DFT results

## InGaScAlO6 (Cm)
GGA-PBE results
remark: doubtful: it includes the strain energy of another functional's geometry
energy of mixing from InGaAl2O6 and InGaSc2O6 in the Cm structure: 39.15 meV/atom